Within PBEsol+D3(BJ), Mg<sub>4</sub>Zn<sub>3</sub> in P6<sub>3</sub>/m, hexagonal is found to have a density of states within about 0.4 eV of the Fermi level of 0.317 states/eV per atom.
B<sub>C</sub> in W<sub>2</sub>Cr<sub>2</sub>CN<sub>3</sub> in P-6m2, hexagonal (1 in 4) was studied in r²SCAN+SOC, where its density of states within about 0.4 eV of the Fermi level equals 0.527 states/eV per atom.
Os<sub>Ru</sub> in Ta<sub>2</sub>Ru in P-3m1, trigonal (1 in 12) was studied in r²SCAN, where its density of states within about 0.4 eV of the Fermi level equals 0.423 states/eV per atom.
Neutral H<sub>i</sub> in Ti<sub>6</sub>NbMoC<sub>4</sub> in R3m, rhombohedral (24-atom cell) was studied in GGA-PBEsol, where its density of states within about 0.4 eV of the Fermi level equals 0.718 states/eV per atom.
Na substituting for Ca (4-fold site) in Ca5Ga3 in Fmmm (1 in 20) was studied in r²SCAN+SOC, where its density of states within about 0.4 eV of the Fermi level equals 0.729 states/eV per atom.
Neutral Va<sub>Ni</sub> in LaZrNi<sub>2</sub>Ge<sub>2</sub> in P-3m1, trigonal (24-atom cell) was studied in r²SCAN, where its density of states within about 0.4 eV of the Fermi level equals 0.515 states/eV per atom.
Within r²SCAN+rVV10, Ir<sub>4</sub>Ni<sub>5</sub> in I4/mmm, tetragonal is found to have a density of states within about 0.4 eV of the Fermi level of 1.367 states/eV per atom.
Within HSE, MgCu<sub>2</sub>Zn<sub>10</sub> in P-1, triclinic is found to have a density of states within about 0.4 eV of the Fermi level of 0.269 states/eV per atom.
TaPd2 in Immm was studied in optPBE-vdW, where its density of states within about 0.4 eV of the Fermi level equals 0.589 states/eV per atom.
Within HSE03, neutral Va<sub>Ru</sub> in La<sub>5</sub>Ru<sub>2</sub>Au in Fmmm, orthorhombic (32-atom cell) is found to have a density of states within about 0.4 eV of the Fermi level of 0.876 states/eV per atom.
P<sub>N</sub> (5-fold site) in Nb<sub>4</sub>N<sub>5</sub> in I4/m, tetragonal (1 in 20) was studied in MS-B86bl, where its density of states within about 0.4 eV of the Fermi level equals 0.248 states/eV per atom.
Within GGA-PBEsol, a neutral Pt vacancy (6-fold site) in Ba3Pt7Sn2 in C2/m (36-atom cell) is found to have a density of states within about 0.4 eV of the Fermi level of 0.426 states/eV per atom.
Within PBEsol+SOC, Gd<sub>In</sub> in rock salt indium(II) selenide in Fm-3m, cubic (1 in 16) is found to have a density of states within about 0.4 eV of the Fermi level of 0.502 states/eV per atom, a net spin moment of the cell of 6.925 μB, a largest spin moment on one atom of 6.676 μB and a largest orbital moment on one atom, in size of 0.144 μB.
VSn2TaTe7Se in Pm was studied in v2-sregTM, where its density of states within about 0.4 eV of the Fermi level equals 0.497 states/eV per atom.
Ba substituting for Rb (10-fold site) in Rb3As2 in C2/c (1 in 18) was studied in HSE, where its density of states within about 0.4 eV of the Fermi level equals 0.694 states/eV per atom.
Within GGA-PBEsol, neutral Zr<sub>V</sub> in a sheet of Zr<sub>2</sub>VSe<sub>6</sub> (36-atom cell) is found to have a density of states within about 0.4 eV of the Fermi level of 0.384 states/eV per atom, a spin polarisation near the Fermi level of 56.74 %, a net spin moment of the cell of 3.455 μB and a largest spin moment on one atom of 1.109 μB.